When the point defect Ag_Si in 4H-SiC (charge-state-specific ground-state geometry) is calculated with HSE06 (remark: the spin is unsure; not checked against measurements), the hydrostatic strain-induced shift in formation energy for charge state q = -1 at ΔV/V = -1.5%, with E_F at the valence band maximum is 201 meV, the hydrostatic strain-induced shift in formation energy for charge state q = -1 at ΔV/V = +1.5%, with E_F at the valence band maximum is -198 meV, the formation energy at -2% (001) biaxial strain relative to the unstrained crystal, charge state -1, Fermi level at the valence band maximum is 231 meV, the formation energy at +2% (001) biaxial strain relative to the unstrained crystal, charge state -1, Fermi level at the valence band maximum is -442 meV, the change in defect formation energy at -1% strain under uniaxial stress along [100] for charge state -1, most favorable orientation, Fermi level at the VBM is -7 meV and the change in defect formation energy at +1% strain under uniaxial stress along [100] for charge state -1, most favorable orientation, Fermi level at the VBM is -107 meV. When As on N's site next to B on Ga's site in wurtzite GaN (space group P63mc) (in its lowest form at each charge) is calculated with HSE06 (remark: not checked against measurements), the hydrostatic strain-induced shift in formation energy for charge state q = +2 at ΔV/V = -1.5%, with E_F at the valence band maximum is 147 meV, the hydrostatic strain-induced shift in formation energy for charge state q = +2 at ΔV/V = +1.5%, with E_F at the valence band maximum is -151 meV, the formation energy at -2% (001) biaxial strain relative to the unstrained crystal, charge state +2, Fermi level at the valence band maximum is 316 meV, the formation energy at +2% (001) biaxial strain relative to the unstrained crystal, charge state +2, Fermi level at the valence band maximum is -118 meV, the change in defect formation energy at -1% strain under uniaxial stress along [100] for charge state +2, most favorable orientation, Fermi level at the VBM is 57 meV and the change in defect formation energy at +1% strain under uniaxial stress along [100] for charge state +2, most favorable orientation, Fermi level at the VBM is -78 meV. When the B_C-B_C associate in C (space group Fd-3m) (charge-state-specific ground-state geometry) is calculated with HSE06 (remark: the pair may not be bound), the hydrostatic strain-induced shift in formation energy for charge state q = -2 at ΔV/V = -1.5%, with E_F at the valence band maximum is 169 meV, the hydrostatic strain-induced shift in formation energy for charge state q = -2 at ΔV/V = +1.5%, with E_F at the valence band maximum is -169 meV, the E_f(ε) − E_f(0) for charge state q = -2 with E_F at the VBM, biaxial strain ε = -2% in the (001) plane, most favorable orientation is 104 meV, the E_f(ε) − E_f(0) for charge state q = -2 with E_F at the VBM, biaxial strain ε = +2% in the (001) plane, most favorable orientation is -905 meV, the change in defect formation energy at -1% strain under uniaxial stress along [110] for charge state -2, most favorable orientation, Fermi level at the VBM is -8 meV and the change in defect formation energy at +1% strain under uniaxial stress along [110] for charge state -2, most favorable orientation, Fermi level at the VBM is -225 meV. When Os on Hf's site in monoclinic HfO2 (space group P21/c) (in its lowest form at each charge) is calculated with HSE06 (remark: the supercell may bias an open shell's anisotropy; not checked against measurements), the hydrostatic strain-induced shift in formation energy for charge state q = -1 at ΔV/V = -1.5%, with E_F at the valence band maximum is 24 meV, the hydrostatic strain-induced shift in formation energy for charge state q = -1 at ΔV/V = +1.5%, with E_F at the valence band maximum is 0 meV, the formation energy at -2% (001) biaxial strain relative to the unstrained crystal, charge state -1, Fermi level at the valence band maximum is -19 meV, the formation energy at +2% (001) biaxial strain relative to the unstrained crystal, charge state -1, Fermi level at the valence band maximum is 19 meV, the ΔE_f (q = -1, E_F = E_VBM) at -1% strain under uniaxial stress along [100] is 49 meV and the ΔE_f (q = -1, E_F = E_VBM) at +1% strain under uniaxial stress along [100] is -48 meV. When the point defect Os_i in Si (charge-state-specific ground-state geometry) is calculated with HSE06, the hydrostatic strain-induced shift in formation energy for charge state q = +2 at ΔV/V = -1.5%, with E_F at the valence band maximum is 24 meV and the hydrostatic strain-induced shift in formation energy for charge state q = +2 at ΔV/V = +1.5%, with E_F at the valence band maximum is -20 meV. We ran HSE06 on the point defect Si_Al in θ-Al2O3 (space group C2/m) (charge-state-specific ground-state geometry) (remark: not checked against measurements) and found that its hydrostatic strain-induced shift in formation energy for charge state q = +1 at ΔV/V = -1.5%, with E_F at the valence band maximum is -33 meV, its hydrostatic strain-induced shift in formation energy for charge state q = +1 at ΔV/V = +1.5%, with E_F at the valence band maximum is 31 meV, its formation energy at -2% (001) biaxial strain relative to the unstrained crystal, charge state +1, Fermi level at the valence band maximum is -36 meV, its formation energy at +2% (001) biaxial strain relative to the unstrained crystal, charge state +1, Fermi level at the valence band maximum is 32 meV, its ΔE_f (q = +1, E_F = E_VBM) at -1% strain under uniaxial stress along [100] is 7 meV and its ΔE_f (q = +1, E_F = E_VBM) at +1% strain under uniaxial stress along [100] is -9 meV. We ran HSE06 on the Si_Al-V_Al associate in AlN (charge-state-specific ground-state geometry) (remark: not checked against measurements) and found that its hydrostatic strain-induced shift in formation energy for charge state q = -2 at ΔV/V = -1.5%, with E_F at the valence band maximum is 28 meV, its hydrostatic strain-induced shift in formation energy for charge state q = -2 at ΔV/V = +1.5%, with E_F at the valence band maximum is -43 meV, its formation energy at -2% (001) biaxial strain relative to the unstrained crystal, charge state -2, Fermi level at the valence band maximum is 500 meV, its formation energy at +2% (001) biaxial strain relative to the unstrained crystal, charge state -2, Fermi level at the valence band maximum is -657 meV, its change in defect formation energy at -1% strain under uniaxial stress along [100] for charge state -2, most favorable orientation, Fermi level at the VBM is 94 meV and its change in defect formation energy at +1% strain under uniaxial stress along [100] for charge state -2, most favorable orientation, Fermi level at the VBM is -136 meV. When interstitial N in alpha-quartz SiO2 (space group P3221) (in its lowest form at each charge) is calculated with HSE06 (remark: the supercell may bias an open shell's anisotropy; not checked against measurements), the ΔE_f (q = 0) at a hydrostatic volume change ΔV/V_0 = -1.5% is 35 meV, the ΔE_f (q = 0) at a hydrostatic volume change ΔV/V_0 = +1.5% is -30 meV, the change in defect formation energy at -2% biaxial strain in the (001) plane for charge state 0 is 100 meV, the change in defect formation energy at +2% biaxial strain in the (001) plane for charge state 0 is -67 meV, the strain-induced shift in formation energy for the lowest-energy defect orientation, uniaxial stress along [100], -1% strain, q = 0 is 6 meV and the strain-induced shift in formation energy for the lowest-energy defect orientation, uniaxial stress along [100], +1% strain, q = 0 is -33 meV. We ran HSE06 on the N_O-V_O associate in beta-Ga2O3 (space group C2/m) (charge-state-specific ground-state geometry) (remark: not checked against measurements) and found that its hydrostatic strain-induced shift in formation energy for charge state q = +1 at ΔV/V = -1.5%, with E_F at the valence band maximum is 120 meV, its hydrostatic strain-induced shift in formation energy for charge state q = +1 at ΔV/V = +1.5%, with E_F at the valence band maximum is -128 meV, its formation energy at -2% (001) biaxial strain relative to the unstrained crystal, charge state +1, Fermi level at the valence band maximum is 99 meV, its formation energy at +2% (001) biaxial strain relative to the unstrained crystal, charge state +1, Fermi level at the valence band maximum is -82 meV, its ΔE_f (q = +1, E_F = E_VBM) at -1% strain under uniaxial stress along [100] is 2 meV and its ΔE_f (q = +1, E_F = E_VBM) at +1% strain under uniaxial stress along [100] is -4 meV.